Computed values

PW91 predicts that cubic magnesium oxide(001) (Fm-3m) (4.3 Å thick film) has an EA of 2.01 eV. Experiment gives MgO (Fm-3m) an electron affinity of 1 eV.
PBE+D4 predicts that monoclinic LuInO3(100) (C2/m) (5.8 Å thick film) has an EA of 3.90 eV.
PBEsol predicts that the (100) surface of orthorhombic ZnGeN2 (Pna21) (13.6 Å film) has an EA of 4.51 eV.
HSE06 predicts that a 2D slab of 4H-tin disulfide (3 monolayers) has an EA of 5.11 eV. Measurements on SnS2 (P-3m1) find an electron affinity of 4.16 eV (single crystal, 300 K, slight surface contamination, possible band bending, XPS and IPES).
PBEsol predicts that the (001) surface of clinopyroxene MgGeO3 (C2/c) (7.6 Å film) has an EA of 4.70 eV.
PBEsol predicts that a sheet of PtSe2 has an EA of 4.35 eV.
PBE gives the (110) surface of TiSnS4 (Imma) (10.2 Å film) an EA of 5.41 eV.
HSE06 predicts that a 2D slab of ordered In0.5Ga0.5Se has an EA of 3.69 eV.
vdW-DF-C09 gives a neutral missing O atom (site 3 of 3) in a sheet of H2Al2SO3 (supercell of 32 atoms) (remark: doubtful) an EA of 0.63 eV.
PBE predicts that a sheet of SnGeSe2 (Pmc21) (3 layers) (remark: doubtful) has an EA of 4.25 eV.
PBEsol gives the (010) surface of Ta2O5 (Pmmn) (13.1 Å film) an EA of 4.67 eV. In experiments on Ta2O5 (phase not stated), the electron affinity is 3.3 eV.
r2SCAN predicts that orthorhombic Ga2AlAsSb2(100) (Imm2) (8.6 Å thick film) has an EA of 4.14 eV.
r2SCAN gives t-zirconium dioxide(100) (9.0 Å thick film) an EA of 1.83 eV. Experimentally, ZrO2 (phase not stated) has an electron affinity of 2.5 eV.
PBE+D3(BJ) gives monoclinic zinc metastannate(100) (C2/m) (19.0 Å thick film) an EA of 5.53 eV.
r2SCAN gives a (100) surface slab of GaAl2As3 (≈10-Å-thick layer, film plane {110} in the underlying cubic frame) an EA of 4.35 eV.
LDA predicts that the (11-20) surface of akimotoite (MgSiO3) (R-3) (9.4 Å film) has an EA of 3.26 eV.